With DD-r2SCAN, we obtain for a Zn_Si center in alpha-quartz SiO₂ (charge-state-specific ground-state geometry) (remark: depends on the cell's size; not checked against measurements) a relaxation volume (charge 0) of 22.1 Å³, a slope of the formation energy with tensile biaxial strain in the (001) plane (charge 0) of -142 meV/%, a slope of the formation energy with tensile strain under uniaxial stress along [100] (charge 0, minimum over orientations) of -126 meV/% and a slope of the formation energy with tensile strain under uniaxial stress along [100] (charge 0, maximum over orientations) of 13 meV/%. With PBEsol ΔSCF on r2SCAN+rVV10 geometries, we obtain for a surface Ga atom (bonded to 3 O, and to C of the adsorbate; 1.9 Å below the adsorbate-free surface's top heavy atom) beside intact adsorbed hexafluorobutadiene on clean amorphous InGaZnO₄ (coverage = 0.86/nm2) (remark: its lab check passed, but had no case like this; one small patch, and a learned potential made the glass; a bond of the surface opens) a core-level Ga 2p3/2 binding-energy shift (relative to the substrate's own line) of -0.11 eV. With r2SCAN, we obtain for Ti on Ag's site at the intrinsic stacking fault on (111) in Ag (Fm-3m, cubic) a Bader charge of Ti (on the site nearest the fault plane) of 1.31 e, a distance from Ti to its nearest atom (on the site nearest the fault plane) of 2.889 Å, a Bader charge of Ti (far from the fault) of 1.31 e, a distance from Ti to its nearest atom (far from the fault) of 2.897 Å and a relaxation volume (far from the fault) of 0.3 Å³. With r2SCAN, we obtain for V_O near the a-HfO₂/a-InGaZn₄O₇ interface (distance to interface 1 = 1.0 Å, in a-HfO₂, neighbors 2 × Hf, 1 × Zn, E_F − E_VBM(a-InGaZn₄O₇) = 0, μ from the O₂ molecule) (remark: one site in one model; not checked against measurements) a formation energy (charge 0) of 5.49 eV.